{"formula": "Ta3WS8", "sg": "Imm2", "xc": "vdW-DF-cx", "total magnetic moment per atom [μ_B/atom]": 0.00}
{"formula": "monoclinic Ti2La2O7", "xc": "r2SCAN+U", "total magnetic moment per atom [μ_B/atom]": 0.00}
{"formula": "TiCu2Se3", "sg": "#12", "xc": "HSE06", "total magnetic moment per atom [μ_B/atom]": 0.00}
{"formula": "Li3O(NO3)", "sg": "P63/mmc", "xc": "r2SCAN+rVV10", "total magnetic moment per atom [μ_B/atom]": 0.00}